formula  system  theory  remark  final-state term of ΔE$_B$(Zn 2p3/2) relative to the substrate peak [eV]
(0001)-oriented wurtzite-phase ZnO, surface-hydroxylated to 5.6 bridging OH groups/nm²  surface Zn atom (bonded to 5 O; 1.1 Å below the surface's top heavy atom; one of 6 alike)  r²SCAN ΔSCF on r²SCAN+rVV10 geometries  the slab has an unscreened polarization field  0.36